Computed values

Q: What does PW91 give for lanthanum scandium oxide (P3m1, #156) (remark: doubtful: it includes the strain energy of another functional's geometry)?
A: The ΔE_f is -3.34 eV/atom.

Task: estimate the vdW-DF-cx result for HfZrPt6B (P4mm).
Answer: electronic density of states near the Fermi level (within about 0.2 eV) 0.301 states/eV per atom